Calculated properties

Calculations on Sr₂Ag₂S₂Se (C2/m) with DFT (PBEsol) yield an elastic Debye temperature θ_D of 246.6 K.

With DFT-LDA, we obtain for Mo₃S₃Se₂Te (P3m1) (under uniaxial strain of -0.8% in the [11̄00] direction) a ΔE vs. the undeformed cell of 0.710 meV per atom and a uniaxial stress (tension positive) of -1.547 GPa.

With MACE-MPA-0 (machine-learned potential), we obtain for Y₂Ir₂Cu (Immm) (under uniaxial strain of -1.5% in the [010] direction) (remark: without LO-TO splitting) an ω_max(Γ) of 194 cm-1.

With DFT (PBEsol), we obtain for SrPdO₃ (Cmcm) (remark: doubtful) a directional harmonic mean hole mass ⟨1/m_h*⟩⁻¹ of 2.070 mₑ.

With PET-MAD-S 1.6 (machine-learned potential), we obtain for Pb2Be4S3Se3 (P3m1) a lowest zone-centre optic mode frequency (negative when imaginary) of 10.31 cm-1.

With SevenNet-l3i5 (machine-learned potential), we obtain for CaZnO2 (R-3m) (remark: without LO-TO splitting) an ω_max(Γ) of 762 cm-1.

Calculations on Sc₂ZnGa (P4/mmm) with r2SCAN meta-GGA yield a basal-plane resistivity scaling figure of merit (ρ_0λ) of 14.14 10⁻¹⁶ Ω m² and a ρλ product along [001] of 14.61 10⁻¹⁶ Ω m².

With r2SCAN meta-GGA, we obtain for Ga₃AlP₃N (R3m) a lowest zone-centre optic mode frequency (negative when imaginary) of 71.27 cm-1.

Calculations on CaB₂SiO₆ (R3̄) (biaxial ε_∥ = +2%, (112̄0) plane) with r2SCAN meta-GGA (remark: without LO-TO splitting) yield an ω_max(Γ) of 1254 cm-1.

Calculations on TiGeO₄ (I4̄m2) (-3.6% (110) biaxial strain, out-of-plane dimension fixed) with SevenNet-l3i5 (machine-learned potential) (remark: without LO-TO splitting) yield an ω_max(Γ) of 770 cm-1.

With AM05, we obtain for In₅NP₂As₂ (R3m) (biaxial ε_∥ = -2.4%, (0001) plane) a ΔE vs. the undeformed cell of 11.55 meV per atom and a mean in-plane normal stress in the tension-positive convention of -3.168 GPa.

Calculations on Cd₂HfO₄ (C2/m) (biaxial ε_∥ = +0.75%, (001) plane) with HSE06 hybrid DFT yield a lowest zone-centre optic mode frequency (negative when imaginary) of 66.95 cm-1.